HSE run on K2PdO2 (Immm) finished: calculated minimum direct energy gap = 3.52 eV
r²SCAN run on K2CuFeF6 (Fm-3m) finished: calculated minimum direct energy gap = 0.13 eV